Computed values

NiCuAl₂ (Imm2) was studied in PET-OMat-S (machine-learned potential), where its VRH shear modulus G equals 74.33 GPa, its Young's modulus (Voigt–Reuss–Hill average) equals 184.6 GPa, its Poisson's ratio (Hill) equals 0.242, its polycrystalline longitudinal elastic wave velocity v_l equals 6.224 km s⁻¹, its transverse sound velocity v_t of the polycrystalline aggregate equals 3.632 km s⁻¹ and its elastic Debye temperature θ_D equals 510.3 K.
B2 MnNi (with the lattice vectors of MnZn) was studied in PBE+SOC, where its theoretical bandgap equals 0.00 eV. Experiment gives unstrained MnNi (L1_0, P4/mmm) a band gap of 0 eV (a metal, no gap).
Hf₂Si₃C₅ (P3m1) (+3% biaxial strain in (112̄0), no Poisson relaxation) was studied in DFT (PBEsol) (remark: doubtful), where its average ε_∞ equals 11.01 and its orientationally averaged refractive index in the long-wavelength limit equals 3.319.
Within DFT (PBE), SnSi₂O₆ (C2) is found to have a cell parameter a of 9.356 Å, a lattice parameter b of 4.960 Å, a c-axis length of 5.762 Å, a ρ_calc of 3.365 g/cm^3, an average nearest-neighbour interatomic distance of 1.676 Å and an angle between the a and c axes of the conventional cell of 90.65 degrees.
Within r2SCANh, ordered AlP₀.₂₅As₀.₇₅ (Pmm2) (-2.4% biaxial strain parallel to (001)) is found to have a theoretical bandgap of 1.88 eV.
Within GLLB-SC, BAlP2 (R3m) is found to have a theoretical min. direct gap of 1.986 eV.
Within DFT (PBE), B₂Al₄AsPSb₄ (P3m1) is found to have a ρ_calc of 4.242 g/cm^3, an average nearest-neighbour interatomic distance of 2.377 Å, a cell parameter a of 4.029 Å, a c-axis length of 20.12 Å and a ⟨d_NN⟩ (B site, 4-fold coordination) of 2.377 Å.
rock-salt TiN (Fm3̄m) (+0.8% axial strain in the [111] direction) was studied in r2SCAN meta-GGA, where its average DOS within approximately ±0.2 eV of the Fermi level equals 0.399 states/eV per atom and its avg. Fermi velocity v_F equals 7.400 10⁵ m/s.
cubic RbCdCl₃ was studied in PW91, where its VRH shear modulus G equals 13.27 GPa, its Young's modulus (Voigt–Reuss–Hill average) equals 34.81 GPa, its c11 equals 55.57 GPa, its c12 equals 18.32 GPa and its c44 equals 10.55 GPa.
Within HSE06@PBE, ordered ZnSe₀.₅Te₀.₅ (P3m1) is found to have a theoretical bandgap of 1.46 eV. In experiments on ZnSe0.5Te0.5 (alloy, F-43m), the band gap is 2.12 eV.
Within PBE0@PBE, Rb2Pd3Se4 (Fddd) (+2% uniaxial strain along [010]) is found to have a theoretical bandgap of 2.54 eV.
KLaHf₂O₆ (P4/mmm) was studied in DFT (PBE), where its theoretical min. direct gap equals 3.686 eV.
Within DFT (PBEsol), HfAuGe (I4/mmm) is found to have an average DOS within approximately ±0.2 eV of the Fermi level of 0.270 states/eV per atom.
TiSi3O8 (P3) was studied in rigid-ion Morse (force field), where its volume equals 17.9 Å³/atom.
Within MACE-MPA-0 (machine-learned potential), Hf₂Zr₂SnO₁₀ (R3̄m) is found to have a volume of 11.2 Å³/atom.
Within r2SCAN meta-GGA, rock-salt MgS (Fm-3m) is found to have a ρ_calc of 2.674 g/cm^3, an average nearest-neighbour interatomic distance of 2.596 Å, a cell parameter a of 5.193 Å and a ⟨d_NN⟩ (Mg site, 6-fold coordination) of 2.596 Å. Measurements on it find a density of 2.68 g/cm³ (pycnometry) and a = 5.19 Å (cF8).
Within PBE0, Pb2TiSnO6 (P4/mmm) is found to have a theoretical bandgap of 3.78 eV.
Within DFT-LDA, Ca₃PbF₈ (P4/mmm) (shear strain of +1.8% between the [110] and [001] directions) is found to have a theoretical bandgap of 4.49 eV.
Within r2SCAN0, Li₂TaNbO₆ (C2/m) is found to have a theoretical bandgap of 6.26 eV.
Zn₃SeTe₂ (P3m1) was studied in PET-OMAD-S+D3(BJ) (machine-learned potential), where its wavenumber of the lowest-lying optical phonon at the Brillouin zone centre (negative if imaginary) equals 26.23 1/cm.
Within PBE+D3(BJ), CuSe (P4/nmm) (+0.8% axial strain in the [110] direction) is found to have a wavenumber of the lowest-lying optical phonon at the Brillouin zone centre (negative if imaginary) of 108.9 1/cm.
RuCu₃ (P4/mmm) was studied in PET-OMat-S (machine-learned potential), where its VRH shear modulus G equals 53.22 GPa, its Young's modulus (Voigt–Reuss–Hill average) equals 144.8 GPa, its c11 equals 241.9 GPa, its c12 equals 138.8 GPa, its c13 equals 153.0 GPa and its c33 equals 190.0 GPa.
GaB2PAs2 (P3m1) was studied in DFT-LDA, where its theoretical bandgap equals 0.00 eV.
Within WC, LiAu3 (I4/mmm) (+2.25% biaxial strain in the (001) plane, other dimensions held) is found to have an average DOS within approximately ±0.2 eV of the Fermi level of 0.253 states/eV per atom, an avg. Fermi velocity v_F of 10.59 10⁵ m/s, an E(ε) − E(0) of 13.78 meV per atom and a mean in-plane stress σ_∥ (positive = tensile) of 5.615 GPa.